Ge3AsO8 [Immm]; r2SCAN meta-GGA; net magnetization 0.00 μB/atom
Al3Sc2Nd3O12 [Ia-3d]; r2SCAN meta-GGA (remark: 4f moments left out); net magnetization 0.00 μB/atom
Pd6Ti3CaSr2Sb6 [Fdd2]; r2SCAN meta-GGA; net magnetization 0.00 μB/atom
Sr5Ge2N6 [C2/c]; HSE06 hybrid DFT; net magnetization 0.00 μB/atom